orthorhombic IrGe (iridium germanide) (Pnma), (001) surface plane, 12.5 Å thin film / GGA-PBEsol / surface energy: 1.7 J/m2